Simulation summary

CuZr2 in C2/m, at 7.5 GPa; GGA-PBEsol (remark: without LO-TO splitting); maximum zone-center phonon frequency (no LO-TO splitting): 262 cm^-1
Mn2La2O3Te2 in I4/mmm, -2.4% equibiaxial strain in (100); r²SCAN (remark: without LO-TO splitting); maximum zone-center phonon frequency (no LO-TO splitting): 449 cm^-1